Simulation summary

HKPd(100) slab (Cmcm, #63), 13.6 Å thick by HISS+SOC => calculated lowest direct band-gap energy E_dir 1.741 eV
Ag5O9Sc (P1, #1), close dopant pair by HSE06 => lattice parameter a 7.671 Å, lattice parameter b 7.740 Å, c 8.116 Å, closest separation of the Sc atom pair 3.311 Å
L12 CoPt3 by r2SCAN+rVV10 => electronic DOS in a window of about ±0.4 eV centered on the Fermi energy 0.787 states/eV per atom, spin polarization around the Fermi energy -18.87 %, largest on-site spin moment 2.257 μ_B; vs experimental value: ordered moment 1.64 μB (Cu3Au type, for Co, atomically ordered)
SrLaAu3 (Cmcm), (110) surface, 7.9 Å film by r2SCAN+SOC => electronic DOS in a window of about ±0.2 eV centered on the Fermi energy 0.562 states/eV per atom